Simulation summary

Task: estimate the DFT (r2SCAN) result for the (0 1 0) facet of Cs<sub>5</sub>Cd<sub>2</sub>Tl<sub>11</sub> in Amm2, no. 38 (half a plane of Cs termination above half a plane of Cs and 2 Tl).
Answer: work function 1.68 eV

Task: estimate the DFT (r2SCAN) result for the (0001) facet of Fe<sub>3</sub>AlGe in R-3m, no. 166 (Fe<sub>3</sub>Al termination above Fe<sub>3</sub>Al).
Answer: work function 4.86 eV

Q: What does DFT (r2SCAN) give for the (3 0 1) facet of CoPd<sub>8</sub> in I4/mmm, no. 139 (CoPd<sub>8</sub> termination above CoPd<sub>8</sub>)?
A: The work function is 5.08 eV.

Q: What does DFT (r2SCAN) give for the (0 0 1) facet of Sc<sub>2</sub>Cr<sub>3</sub>Si<sub>4</sub> in P4<sub>1</sub>2<sub>1</sub>2, no. 92 (half a plane of Cr termination above Sc)?
A: The work function is 3.76 eV.

Q: What does DFT (r2SCAN) give for a (001)-oriented surface of SmPt2Si2 in P4/nmm (a half-occupied layer of Sm termination above Pt)?
A: The work function is 2.23 eV.

Task: estimate the DFT (r2SCAN) result for the (0 1 0) facet of BaPt<sub>2</sub>InSn in P2<sub>1</sub>/m, no. 11 (BaPt<sub>2</sub>InSn termination above BaPt<sub>2</sub>InSn).
Answer: work function 3.56 eV

Task: estimate the DFT (r2SCAN) result for the (1 0 0) facet of Ti<sub>5</sub>NbSb<sub>2</sub> in P-4m2, no. 115 (Ti termination above TiNbSb).
Answer: work function 3.30 eV

Q: What does DFT (r2SCAN) give for the (02-21) facet of Sr<sub>4</sub>RhO<sub>6</sub> in R-3c, no. 167 (O termination above O, Sr<sub>2</sub>O (out of Sr<sub>2</sub>O<sub>2</sub>) and O)?
A: The work function is 3.85 eV.

Task: estimate the DFT (r2SCAN) result for the (1 0 1) facet of DyCoC in P4<sub>2</sub>/mmc, no. 131 (half a plane of Co termination above Dy).
Answer: work function 2.99 eV

Task: estimate the DFT (r2SCAN) result for the (0 0 1) facet of SrNi<sub>2</sub>Si<sub>2</sub> in Cmcm, no. 63 (Si termination above 2 Ni).
Answer: work function 4.83 eV

Q: What does DFT (r2SCAN) give for the (0 0 1) facet of ScTi<sub>2</sub>Cu<sub>4</sub> in I4/mmm, no. 139 (Cu termination above Cu and Ti)?
A: The work function is 3.67 eV.

Task: estimate the DFT (r2SCAN) result for the (110) surface of CrB-type NbB in Cmcm (ending in Nb over B).
Answer: work function 3.12 eV
In the lab, NbB (Cmcm) shows a work function of 3.61 eV (298 K).

Task: estimate the DFT (r2SCAN) result for the (1 0 0) facet of Ti<sub>2</sub>Co in Fd-3m, no. 227 (Ti termination above 2 Co).
Answer: work function 3.72 eV

Task: estimate the DFT (r2SCAN) result for the (1 0 1) facet of Ta<sub>2</sub>S in Pbcm, no. 57 (S (out of TaS<sub>2</sub>) termination above Ta, Ta, half a plane of Ta<sub>2</sub>S<sub>2</sub>, Ta, TaS<sub>2</sub>, Ta, Ta, TaS (out of TaS<sub>2</sub>) and Ta).
Answer: work function 4.26 eV

Task: estimate the DFT (r2SCAN) result for the (1 2 1) facet of Co<sub>4</sub>Ga in I4/m, no. 87 (Co<sub>4</sub>Ga termination above Co<sub>4</sub>Ga).
Answer: work function 4.90 eV

Q: What does DFT (r2SCAN) give for the (10-11) facet of Sc<sub>4</sub>As<sub>3</sub>Te in P6<sub>3</sub>/mmc, no. 194 (Te termination above Sc, Sc, Sc, As, As, ScAs, Sc, Te, As and Sc)?
A: The work function is 3.57 eV.

Q: What does DFT (r2SCAN) give for the (1 1 0) facet of G-phase Ti<sub>6</sub>Ni<sub>7</sub>Al<sub>16</sub> (Ti<sub>2</sub>Ni<sub>3</sub>Al<sub>8</sub> termination above Ti<sub>2</sub>Al<sub>2</sub>)?
A: The work function is 4.43 eV.

Q: What does DFT (r2SCAN) give for the (2 1 1) facet of LaPd<sub>2</sub>O<sub>4</sub> in I4<sub>1</sub>/a, no. 88 (Pd termination above O)?
A: The work function is 4.41 eV.

Task: estimate the DFT (r2SCAN) result for the (001) surface of LaRhPd in Imma (ending in 2 Pd over La).
Answer: work function 3.85 eV

Task: estimate the DFT (r2SCAN) result for the (1 1 0) facet of CuNiCr<sub>4</sub>Se<sub>8</sub> in F-43m, no. 216 (Cr<sub>2</sub>Se<sub>4</sub> termination above CuNiCr<sub>2</sub>Se<sub>4</sub>).
Answer: work function 5.58 eV

Task: estimate the DFT (r2SCAN) result for the (0 0 1) facet of Sr<sub>2</sub>Ca<sub>3</sub>Ag<sub>2</sub> in C2/m, no. 12 (Ca termination above Ag).
Answer: work function 2.72 eV

Task: estimate the DFT (r2SCAN) result for the (1 1 1) facet of La<sub>3</sub>Sn in Pm-3m, no. 221 (La<sub>3</sub>Sn termination above La<sub>3</sub>Sn).
Answer: work function 3.11 eV

Task: estimate the DFT (r2SCAN) result for the (0 0 1) facet of GdTl in P4/mmm, no. 123 (Gd termination above Tl).
Answer: work function 3.55 eV

Q: What does DFT (r2SCAN) give for the (11-20) surface of Y3Mg3PtZn2 in P-62m (ending in Mg over 2 Y)?
A: The work function is 3.12 eV.